DFT results

In the lab, MnO (Fm-3m) shows an ordered moment of 4.79 μB (for Mn).
Task: estimate the RPBE result for rock-salt MnO in Fm-3m (remark: not the ground state).
Answer: density of states within about 0.2 eV of the Fermi energy 0.311 states/eV per atom, Fermi-surface average of v_F 2.890 10⁵ m/s, spin polarization near the Fermi level 44.76 % and maximum local spin moment 4.348 μB